Simulation summary

crystal; symmetry; case; functional; remark; result
CaPdSb₂O₆; R3; keeping the CaPdBi₂O₆ lattice; DFT (PBEsol); -; "nearest-neighbor distance averaged over all atoms 2.043 angstrom; Sb-site bond length averaged over the 6 nearest neighbours 2.365 angstrom"
WCo; Pmma; -; DFT (LDA); -; computed energy band gap 0.0 eV
Fe5Ge; P-3m1; -; DFT (r2SCAN); -; atomic volume 12 Å^3/atom
ordered MgS₀.₂Se₀.₈; Immm; -; OFR2; -; E_form -1.4 eV atom⁻¹
GaAl3PAs3; Cm; -; hybrid DFT (HSE06); -; E_form -0.6 eV atom⁻¹
Cs₂HgGeSe₄; I4̄2m; -1.2% uniaxial deformation along [110]; DFT (PBEsol); -; static k value 10
CsGeFBr₂; P2₁/m; -; r²SCANh+SOC; -; computed energy band gap 3.8 eV
ZrIrCu; Cmcm; external pressure of 20 GPa; SevenNet-0 (machine-learned potential); without LO-TO splitting; highest Γ-point phonon frequency 259 cm^-1
Sr₂Au₃Sn; R3̄m; -; hybrid DFT (HSE06); -; E_form -0.6 eV atom⁻¹
TiPd₂Zn; P4/mmm; -; DFT (r2SCAN); -; "basal-plane ρλ 8.763 10⁻¹⁶ Ω m²; ρ_0λ along c 22.08 10⁻¹⁶ Ω m²"
K₄Na₂Li₂TeSe₃; Fmm2; -; DFT (PBEsol); -; compression modulus 22 GPa
YScZr; I4mm; -; SevenNet-l3i5 (machine-learned potential); -; "elastic tensor component C44 14.43 GPa; Poisson's ratio (Hill) 0.398; polycrystalline longitudinal sound velocity 4.088 km s⁻¹; polycrystalline transverse sound velocity 1.682 km s⁻¹; elastic Debye temperature θ_D 190.3 K"